DFT results

compound & case & method & computed bandgap energy [eV] \\
\hline
CuAu-ordered Ga$_{0.5}$Al$_{0.5}$N & [001] axis strained uniaxially by -1.5% & WC & 2.65 \\